Simulation summary

Sb substituting for Pb (next to 6 S) in Pb3S2Se [P-3m1] (1 in 12) was studied in PBEsol, where its substitution energy equals 1.2 eV.

Within AM05, Y substituting for Zr (site 1 of 2) in HfZr3O8 [Amm2] (1 in 6) (remark: doubtful: it includes the strain energy of another functional's geometry) is found to have a substitution energy of 2.1 eV.